First-principles data

r²SCAN predicts that LiRaFeF6 in P312 has a largest spin moment on one atom of 4.169 μB. GAM gives monoclinic RbTiSe₂ in C2/c, No. 15 a largest spin moment on one atom of 0.928 μB.